LAK on r2SCAN geometries gives an In atom (bonded to 5 O at 2.08 to 2.23 Å) in amorphous In-Ga oxide (In:Ga = 1:1) (defect-free, quenched sample 2) (remark: such values missed their lab check, which had only other elements; a learned potential made the glass) a ¹¹⁵In quadrupole coupling C_Q (eQV_zz/h) of -221 MHz.
LAK on r2SCAN geometries predicts that an In atom (bonded to 5 O at 2.06 to 2.19 Å) in amorphous mixed oxide of indium, gallium and zinc in the atomic proportions 3:1:2 (sample 1, generated by quenching, no defect introduced) (remark: such values missed their lab check, which had only other elements; a learned potential made the glass) has a ¹¹⁵In quadrupole coupling C_Q (eQV_zz/h) of 129 MHz.